First-principles data

HSE06 (relaxed in HSE06) predicts that H at an interstitial site in amorphous In-Ga-Zn oxide (In:Ga:Zn = 5:1:3 at. ratio) (168-atom sample no. 1, Fermi level at the conduction band minimum, against ½H2) (remark: a learned potential made the glass; the activation energy is too high, to judge by measurements) has a sum of the lowest formation energy and the long-range migration barrier, charge +1 of -0.12 eV. HSE06 predicts that interstitial H in amorphous In-Sn oxide (In:Sn = 5:1) (155-atom sample no. 1, Fermi level at the conduction band minimum, against ½H2) (remark: a learned potential made the glass; the activation energy is too high, to judge by measurements on In-Ga-Zn oxides) has a sum of the lowest formation energy and the long-range migration barrier, charge +1 of -0.40 eV.